{"formula": "Mg3Sc4Se8", "sg": "C2/m", "case": "tin atom occupying a magnesium lattice site (site 1 of 2), 1 in 6", "xc": "r2SCAN", "density of states within about 0.4 eV of the Fermi energy [states/eV per atom]": 0.332}
{"formula": "Zr6C2NSe3", "sg": "C2/m", "case": "phosphorus atom occupying a selenium lattice site (site 1 of 2), 1 in 9", "xc": "MACE-MPA-0 (machine-learned potential)", "energy of substitution [eV]": 0.28}
{"formula": "Zr3Ge", "sg": "I-4", "case": "niobium atom occupying a zirconium lattice site (13-fold site), 8.33% Nb", "xc": "HISS", "density of states within about 0.4 eV of the Fermi energy [states/eV per atom]": 0.637}
{"formula": "B2 VRu", "case": "arsenic atom occupying a vanadium lattice site, 1 in 16", "xc": "r2SCAN", "density of states within about 0.4 eV of the Fermi energy [states/eV per atom]": 0.957, "near-EF spin polarization [%]": 55.96, "cell spin magnetic moment [μB]": 11.29, "maximum site-projected spin moment [μB]": 1.111}